First-principles data

formula, symmetry, system, method, "bond distance r_Ge–N (bond with the largest elongation, ε_tensile = 0%) [Å]", "bond distance r_Ge–N (bond with the largest elongation, ε_tensile = 1%) [Å]", "bond distance r_Ge–N (bond with the largest elongation, ε_tensile = 2.5%) [Å]", "bond distance r_Ge–N (bond with the largest elongation, ε_tensile = 5%) [Å]", "bond distance r_Ge–N (bond with the largest elongation, ε_tensile = 7.5%) [Å]", "bond distance r_Ge–N (bond with the largest elongation, ε_tensile = 10%) [Å]"
Ge₃N₄, P6₃/m, "β-Si₃N₄ structure, uniaxial tensile stress along [10-10]", r2SCAN meta-GGA, 1.849, 1.854, 1.865, 1.885, 1.908, 1.937